{"compound": "Na5Cl4Br", "space_group": "C2/m", "method": "DFT (LDA)", "calculated E_gap [eV]": 4.1}